## zinc-blende gallium(III) arsenide, Pt replacing Ga (Pt_Ga), charge +1, spin 1, about Cs symmetry, nucleus: As with 1 Pt at 2.43 Å and 3 Ga at 2.46 to 2.50 Å, 2.43 Å from the atom with the most spin, mean of 2 alike
DD-PBE0 on HSE06 geometries results
remark: the ground state is unsure; sensitive to the k-mesh; the isotropic part lacks core polarization
⁷⁵As isotropic hfcc: 39.6 MHz
b(⁷⁵As) (anisotropic hf term, A∥ = a + 2b): 25.0 MHz